First-principles data

PBE+D3(BJ) run on ZrSSe (P3̄m1) finished: polycrystalline shear modulus in the Voigt-Reuss-Hill approximation = 26.35 GPa, VRH Young's modulus = 63.93 GPa, elastic constant C11 = 118.5 GPa, elastic constant C12 = 22.47 GPa, elastic constant C13 = 10.11 GPa, elastic constant C33 = 47.55 GPa